Computed values

Si dangling bond with two Si and one O back bonds near the Si(001)/HfO₂ interface, 0.4 Å into the Si from interface 1, the upper (001) face of Si against HfO2, total charge 0, reaction: Si• + HCl → Si-Cl + H | HISS (remark: one path at one site in one model; the released atom ends up bonded, not free; an end point may not be fully relaxed; more than one step, with one saddle converged; r2SCAN's zero-point terms may not suit the hybrids; not checked against measurements) | TS energy referenced to the separated reactants, neutral dangling bond and gas-phase HCl 1.34 eV